Crystal; Symmetry; Method; Result
Na2PuSnCl8; P2/m, monoclinic; r2SCAN+U; "sizes of spin moments (with spin-orbit coupling, Pu) 4.50 μB; sizes of spin moments (with spin-orbit coupling, Sn) 0.21 μB"
ordered Ta0.5Nb0.5Se2; P-6m2, hexagonal; r2SCAN+rVV10; sizes of spin moments (with spin-orbit coupling, Ta) 0.00 μB